Calculated properties

| formula | space group | system | theory | result |
|---|---|---|---|---|
| hafnium zirconium tantalum nitride HfZr$_{2}$TaN$_{4}$ | P4mm | in the unit cell of HfZr$_{2}$VN$_{4}$ | DFT (PBE) | mean nearest-neighbour distance 2.218 Å; average of the 6 shortest interatomic distances from the Ta site 2.242 Å |
| BaHfNi4Al6 | P6/mmm | -3% uniaxial strain along [1-100], other dimensions held | DFT (PBEsol) | mean nearest-neighbour distance 2.529 Å; min. Ni–1NN distance 2.421 Å; maximum first-shell bond length around nickel 2.563 Å |
| magnesium cadmium sulfide MgCdS$_{2}$ | R$\bar{3}$m | -2.4% [11$\bar{2}$0] uniaxial strain, lateral dimensions fixed | DFT (PBE) | mean nearest-neighbour distance 2.628 Å; min. Cd–1NN distance 2.707 Å; maximum first-shell bond length around cadmium 2.734 Å |
| cubic perovskite F$_{3}$RbZn | Pm$\bar{3}$m | (110)-plane biaxial strain: +2%, cell clamped out of plane | DFT (PBEsol) | mean nearest-neighbour distance 2.243 Å; min. F–1NN distance 2.073 Å; maximum first-shell bond length around fluorine 2.093 Å |
| Ge2PdNiSi4 | Pm | on the lattice of Pt2PdNiSi4 | DFT (PBE) | mean nearest-neighbour distance 2.344 Å; average of the 10 shortest interatomic distances from the Ge site 2.767 Å |
| copper gallium sulfide CuGaS$_{2}$ | I$\bar{4}$2d | in the unit cell of CuGaSe$_{2}$ | DFT (PBE) | mean nearest-neighbour distance 2.445 Å; average of the 4 shortest interatomic distances from the S site 2.452 Å |
| Cs5ClBr4 | I4/m | +4.5% shear strain between [100] and [001] | DFT (PBEsol) | mean nearest-neighbour distance 3.516 Å; min. Cs–1NN distance 3.475 Å; maximum first-shell bond length around cesium 3.625 Å |
| GeN$_{2}$OSi | Cm | +3% [010] uniaxial strain, lateral dimensions fixed | DFT (PBE) | mean nearest-neighbour distance 1.734 Å; min. O–1NN distance 1.666 Å; maximum first-shell bond length around oxygen 1.787 Å |